Al4Si4As3P [Cm]; SOGGA (remark: doubtful); mean electronic relative permittivity: 11.15; long-wavelength refractive index (mean over directions): 3.339
hexagonal TeAsI [P6₃mc]; DD-r2SCANH; calculated smallest direct gap: 1.572 eV